Computed values

Formula, Case, Theory, Remark, E_f [eV/atom]
Sn3BiSb5Te12, two-dimensional structure, DFT (LDA), doubtful: it includes the strain energy of another functional's geometry, -0.11